Computed values

Formula; Space group; System; Theory; Result; expt.
cubic SrTaO3; -; -; r2SCAN+rVV10; "density 8.08 g/cm³; energy above competing phases 69 meV/atom; cohesive energy 6.95 eV/atom; states at Fermi level 0.22 per eV per atom"; -
zinc tetraphosphide; #92; -; r2SCAN+rVV10; "density 3.47 g/cm³; energy above competing phases 36 meV/atom; cohesive energy 3.32 eV/atom"; -
SrPdCu; Imma; -; DFT-r2SCAN; "density 7.37 g/cm³; energy above competing phases 47 meV/atom; cohesive energy 3.62 eV/atom; states at Fermi level 0.26 per eV per atom"; -
CaCu3Mn2Ru2O12; #12; -; DFT-r2SCAN; "density 6.22 g/cm³; energy above competing phases 24 meV/atom; cohesive energy 4.88 eV/atom; states at Fermi level 0.24 per eV per atom"; -
Ca2RhZn6; #166; -; DFT-r2SCAN; "density 6.01 g/cm³; energy above competing phases 30 meV/atom; cohesive energy 2.39 eV/atom; states at Fermi level 0.44 per eV per atom"; -
potassium metaniobate; #38; -; DFT-r2SCAN; "density 4.59 g/cm³; energy above competing phases -65 meV/atom; cohesive energy 5.94 eV/atom"; density = 4.59 g/cm³ (298 K)
SrCu2Ga3; #191; -; DFT-r2SCAN; "density 6.69 g/cm³; energy above competing phases 43 meV/atom; cohesive energy 3.34 eV/atom; states at Fermi level 0.26 per eV per atom"; -
ZnBeGe2N4; #82; -; DFT-r2SCAN; "density 5.59 g/cm³; energy above competing phases 38 meV/atom; cohesive energy 4.54 eV/atom"; -
SrO2; Immm; -; DFT-r2SCAN; "density 4.36 g/cm³; energy above competing phases 23 meV/atom; cohesive energy 4.57 eV/atom"; SrO2 (I4/mmm): density = 4.78 g/cm³
Cu2CdSiTe2Se2; #42; -; r2SCAN+rVV10; "density 5.71 g/cm³; energy above competing phases 32 meV/atom; cohesive energy 3.41 eV/atom"; -
ScNi3As2; #12; -; DFT-r2SCAN; "density 7.41 g/cm³; energy above competing phases 5 meV/atom; cohesive energy 4.63 eV/atom; states at Fermi level 0.52 per eV per atom"; -
Ta3GaC; #63; -; DFT-PBEsol; "density 14.42 g/cm³; energy above competing phases -4 meV/atom; states at Fermi level 0.40 per eV per atom"; -
Sc10In3Te3; #189; -; r2SCAN+rVV10; "density 5.33 g/cm³; energy above competing phases 30 meV/atom; cohesive energy 4.35 eV/atom; states at Fermi level 0.49 per eV per atom"; -
K10O3I4; I4/mmm; -; DFT-r2SCAN; "density 2.91 g/cm³; energy above competing phases 0 meV/atom; cohesive energy 2.75 eV/atom"; -
barium gallate; #59; no spin; DFT-r2SCAN; "density 5.97 g/cm³; cohesive energy 5.07 eV/atom"; -
YInSe3; #160; -; DFT-r2SCAN; "density 4.96 g/cm³; energy above competing phases 24 meV/atom; cohesive energy 4.24 eV/atom"; -